{"formula": "Mn₆AlSi(3 1 -2) surface", "sg": "C2/m", "xc": "r2SCAN", "surface energy per unit area [J m-2]": 1.67}
{"formula": "AgBe2GaS4", "sg": "I-42m", "case": "(101) surface", "xc": "r2SCAN", "surface energy per unit area [J m-2]": 0.54}
{"formula": "TiVGeC(10-11) surface", "sg": "P6₃mc", "xc": "r2SCAN", "surface energy per unit area [J m-2]": 2.00}
{"formula": "CeV₂O₅(0 4 1) surface", "sg": "Cmcm", "xc": "r2SCAN", "surface energy per unit area [J m-2]": 0.95}
{"formula": "LiMnTiO₄(0 0 1) surface", "sg": "C2/c", "xc": "r2SCAN", "surface energy per unit area [J m-2]": 0.77}
{"formula": "TiIr₃Al₂(1 0 2) surface", "sg": "P4/mmm", "xc": "r2SCAN", "surface energy per unit area [J m-2]": 2.47}
{"formula": "HfTi₄N₄(3 1 0) surface", "sg": "I4/m", "xc": "r2SCAN", "surface energy per unit area [J m-2]": 1.61}
{"formula": "SrV₂O₅(1 1 1) surface", "sg": "Pmmn", "xc": "r2SCAN", "surface energy per unit area [J m-2]": 0.84}
{"formula": "ilmenite-type ZnTiO₃(10-17) surface", "xc": "r2SCAN", "surface energy per unit area [J m-2]": 0.84}
{"formula": "orthorhombic ZnSb(1 0 0) surface", "xc": "r2SCAN", "surface energy per unit area [J m-2]": 0.42}
{"formula": "Bi4Te3Se3", "sg": "R3m", "case": "(11-20) surface", "xc": "r2SCAN+D4", "surface energy per unit area [J m-2]": 0.52}
{"formula": "SrLaMgTaO₆(0 0 1) surface", "sg": "Pc", "xc": "r2SCAN+rVV10", "remark": "may be polar", "surface energy per unit area [J m-2]": 1.72}
{"formula": "Sm₄RhIn(2 1 1) surface", "sg": "F-43m", "xc": "r2SCAN", "surface energy per unit area [J m-2]": 1.13}
{"formula": "K₂NdP₅O₁₅(1 1 0) surface", "sg": "Cc", "xc": "r2SCAN", "surface energy per unit area [J m-2]": 0.74}
{"formula": "zinc-blende ZnSe(1 0 0) surface", "measured": "ZnSe (F-43m): surface energy 0.6 J/m² ((110) face, fracture energy, fracture experiments)", "xc": "r2SCAN", "surface energy per unit area [J m-2]": 0.60}
{"formula": "Ba2Ga3Sn", "sg": "P3m1", "case": "(10-12) surface", "xc": "r2SCAN", "surface energy per unit area [J m-2]": 0.59}
{"formula": "Ca2InN", "sg": "Cmcm", "case": "(150) surface", "xc": "r2SCAN", "surface energy per unit area [J m-2]": 0.65}
{"formula": "Mg₂CoZn₃(11-23) surface", "sg": "R-3m", "xc": "r2SCAN", "surface energy per unit area [J m-2]": 1.28}
{"formula": "DyIr₂Si₂(1 1 2) surface", "sg": "P4/nmm", "xc": "r2SCAN", "surface energy per unit area [J m-2]": 1.76}
{"formula": "Sr₄Zn₃Si₅(0001) surface", "sg": "P-6m2", "xc": "r2SCAN", "surface energy per unit area [J m-2]": 1.07}
{"formula": "Ni₂GaAl₂(01-11) surface", "sg": "P-3m1", "case": "spin polarisation off", "xc": "PBEsol", "surface energy per unit area [J m-2]": 1.68}
{"formula": "Y₃Pd₂Zn₉(0 1 3) surface", "sg": "Immm", "xc": "r2SCAN", "surface energy per unit area [J m-2]": 1.32}
{"formula": "Cs₂SiSe₄(1 1 -2) surface", "sg": "C2/m", "xc": "r2SCAN+rVV10", "surface energy per unit area [J m-2]": 0.25}
{"formula": "Ba3Ga2Al3", "sg": "P63/mmc", "case": "(0001) surface", "xc": "r2SCAN", "surface energy per unit area [J m-2]": 0.43}
{"formula": "Y2Hf2N3", "sg": "C2/m", "case": "(31-1) surface", "xc": "r2SCAN", "surface energy per unit area [J m-2]": 1.32}
{"formula": "Ti₃CSe(1 3 0) surface", "sg": "Cmcm", "xc": "r2SCAN", "surface energy per unit area [J m-2]": 1.36}
{"formula": "Nb2O2(Se2O5)(SeO3)2", "sg": "Pc", "case": "(100) surface", "xc": "r2SCAN", "surface energy per unit area [J m-2]": 0.46}
{"formula": "Li2LaNb2O7", "sg": "I4/mmm", "case": "(101) surface", "xc": "r2SCAN", "surface energy per unit area [J m-2]": 1.01}
{"formula": "Bi₂Ti₄O₁₁(4 0 -3) surface", "sg": "C2/m", "xc": "r2SCAN", "surface energy per unit area [J m-2]": 0.78}
{"formula": "Ge2Se", "sg": "Cmcm", "case": "(010) surface", "xc": "r2SCAN+rVV10", "surface energy per unit area [J m-2]": 0.17}
{"formula": "TiTa5C6", "sg": "C2/m", "case": "(131) surface", "xc": "r2SCAN", "surface energy per unit area [J m-2]": 1.78}
{"formula": "Na₂MgHf(PO₄)₂(SO₄)", "sg": "Cc", "case": "(1 1 -1) surface plane", "xc": "r2SCAN", "surface energy per unit area [J m-2]": 0.64}